First-principles data

According to PET-MAD-S 1.6 (machine-learned potential), orthorhombic In2Ga3N2As3 (Imm2, No. 44) (-0.5% uniaxial strain along [100]) has an energy relative to the unstrained cell of 0.179 meV/atom and a uniaxial stress, positive in tension of -0.594 GPa.

At the PET-OMat-S (machine-learned potential) level, orthorhombic FeCoB (Amm2, No. 38) (-3% uniaxial strain along [100]) shows an energy relative to the unstrained cell of 8.063 meV/atom and a uniaxial stress, positive in tension of -9.777 GPa.

At the EAM (force field) level, hexagonal MoCo9 (P-6m2, No. 187) (-0.8% biaxial strain in the (0001) plane) shows an energy relative to the unstrained cell of 1.497 meV/atom and a mean in-plane stress, positive in tension of -2.608 GPa.

At the PET-OMat-S (machine-learned potential) level, trigonal In3AlGa2P6 (P31m, No. 157) (-2% biaxial strain in the (0001) plane) shows an energy relative to the unstrained cell of 9.082 meV/atom and a mean in-plane stress, positive in tension of -3.146 GPa.

At the GGA-PBEsol level, monoclinic ordered Sn1.5Ge1.5N4 (Pm, No. 6) (+0.75% biaxial strain in the (001) plane) shows an energy relative to the unstrained cell of 0.743 meV/atom and a mean in-plane stress, positive in tension of 1.435 GPa.

According to MACE-MPA-0 (machine-learned potential), Sr2TiNbO6 (P4/mmm) (-1.6% uniaxial strain along [100]) has an energy relative to the unstrained cell of 3.144 meV/atom and a uniaxial stress, positive in tension of -4.970 GPa.

According to GGA-PBE, WZ InAs (-2% uniaxial strain along [1-100]) has an energy relative to the unstrained cell of 2.383 meV/atom and a uniaxial stress, positive in tension of -1.312 GPa.

According to MACE-MPA-0 (machine-learned potential), monoclinic Mo2CoS4 (C2/m, No. 12) (-1.5% biaxial strain in the (010) plane) has an energy relative to the unstrained cell of 4.475 meV/atom and a mean in-plane stress, positive in tension of -3.145 GPa.

At the RPBE level, zinc-blende GaAs (F-43m, No. 216) (-3% uniaxial strain along [001]) shows an energy relative to the unstrained cell of 4.919 meV/atom and a uniaxial stress, positive in tension of -2.074 GPa.

According to GGA-PBE, ZnAl2O4 spinel (Fd-3m, No. 227) (-2.4% biaxial strain in the (001) plane) has an energy relative to the unstrained cell of 10.01 meV/atom and a mean in-plane stress, positive in tension of -6.788 GPa.

According to GGA-PBEsol, cubic WO3 (-1.5% biaxial strain in the (001) plane) has an energy relative to the unstrained cell of 13.96 meV/atom and a mean in-plane stress, positive in tension of -11.35 GPa.

According to LDA, trigonal ordered In0.25Ga0.75N (P3m1, No. 156) (-0.5% biaxial strain in the (0001) plane) has an energy relative to the unstrained cell of 0.711 meV/atom and a mean in-plane stress, positive in tension of -1.885 GPa.

At the GGA-PBE level, tetragonal Rb3TiF7 (P4/mbm, No. 127) (-1% uniaxial strain along [100]) shows an energy relative to the unstrained cell of 0.188 meV/atom and a uniaxial stress, positive in tension of -0.174 GPa.

At the LAK level, orthorhombic Hf3VCN3 (Amm2, No. 38) (+4.5% shear strain between [010] and [001]) (remark: doubtful) shows an energy relative to the unstrained cell of 12.17 meV/atom and a shear stress of 7.475 GPa.

At the MACE-MPA-0 (machine-learned potential) level, monoclinic ordered Ge1.5Si1.5N4 (Pm, No. 6) (-0.75% biaxial strain in the (001) plane) shows an energy relative to the unstrained cell of 1.543 meV/atom and a mean in-plane stress, positive in tension of -2.853 GPa.

According to GFN1-xTB (tight binding), HfZrTi2Se8 (Pmm2) (+1% biaxial strain in the (001) plane) has an energy relative to the unstrained cell of 2.241 meV/atom and a mean in-plane stress, positive in tension of 1.472 GPa.

According to GGA-PBEsol, rhombohedral YSc3Al3N7 (R3m, No. 160) (+2.4% biaxial strain in the (0001) plane) has an energy relative to the unstrained cell of 17.79 meV/atom and a mean in-plane stress, positive in tension of 11.18 GPa.

At the non-SCC DFTB (tight binding) level, hexagonal SiO2 (P6322, No. 182) (+0.75% biaxial strain in the (11-20) plane) shows an energy relative to the unstrained cell of 0.979 meV/atom and a mean in-plane stress, positive in tension of 1.409 GPa.

According to GGA-PBE, palmierite-type Ba3Nb2O8 (R-3m) (+3% uniaxial strain along [1-100]) has an energy relative to the unstrained cell of 2.700 meV/atom and a uniaxial stress, positive in tension of 1.624 GPa.

At the PW91 level, W2MoO9 (Cmmm) (+2.25% shear strain between [100] and [010]) shows an energy relative to the unstrained cell of 6.097 meV/atom and a shear stress of 6.157 GPa.

According to LDA, 1T-HfSe2 (-3% biaxial strain in the (0001) plane) has an energy relative to the unstrained cell of 19.51 meV/atom and a mean in-plane stress, positive in tension of -4.393 GPa.

At the SevenNet-0 (machine-learned potential) level, monoclinic Pb8Cd2S5Te5 (Cm, No. 8) (+1% uniaxial strain along [100]) shows an energy relative to the unstrained cell of 0.340 meV/atom and a uniaxial stress, positive in tension of 0.335 GPa.

According to PET-MAD-S 1.6 (machine-learned potential), monoclinic ordered W0.75Mo0.25Si2 (P2/m, No. 10) (+1.5% biaxial strain in the (010) plane) has an energy relative to the unstrained cell of 9.293 meV/atom and a mean in-plane stress, positive in tension of 7.295 GPa.

According to MACE-MPA-0 (machine-learned potential), beta-Y2Si2O7 (C2/m) (+1.5% uniaxial strain along [010]) has an energy relative to the unstrained cell of 0.958 meV/atom and a uniaxial stress, positive in tension of 1.570 GPa.